DFT results

| Compound | Space group | System | Functional | Remark | Result |
|---|---|---|---|---|---|
| m-hafnia | - | palladium-on-hafnium substitution (Pd_Hf), charge state 0 | DFT-r2SCAN | such values missed their lab check, which had only other elements | Hf 4f XPS binding energy shift from the pristine host (initial-state approximation, one atom 3.8 Å away from the defect center) -0.23 eV |
| HfZrO4 | Pc | C on O's site next to C on O's site, polar orthorhombic phase, Hf and Zr in alternate (001) planes, charge -2, on the O site with 2 Hf at 2.12 to 2.24 Å and 2 Zr at 2.15 to 2.26 Å and the O site with 2 Zr at 2.03 to 2.16 Å and 1 Hf at 2.13 Å | DFT-r2SCAN | such values missed their lab check, which had only other elements; the frozen core may make Hf's shifts 10 to 20% too large | Hf 4f XPS binding energy shift from the pristine host (initial-state approximation, one atom 2.1 Å away from the defect center) -1.11 eV; Hf 4f XPS binding energy shift from the pristine host (initial-state approximation, one atom 3.0 Å away from the defect center) -0.24 eV; Hf 4f XPS binding energy shift from the pristine host (initial-state approximation, one atom 3.5 Å away from the defect center) -0.39 eV |